Computed values

crystal & system & functional & remark & ¹⁷O C_Q [MHz] \\
\hline
a-InGaZnO$_{4}$ (cooling rate 3 K/ps) & O atom (bonded to 1 In, 1 Ga and 1 Zn at 1.82 to 2.15 Å), undefected host, quenched structure no. 8 & LAK on r²SCAN geometries & such values missed their lab check; a learned potential made the glass & 4.72 \\